First-principles data

Within HSE06@PBE, SnGeO4 in Cmmm, orthorhombic (+5.4% [001]/[010] shear strain) is found to have a calculated band gap of 2.75 eV.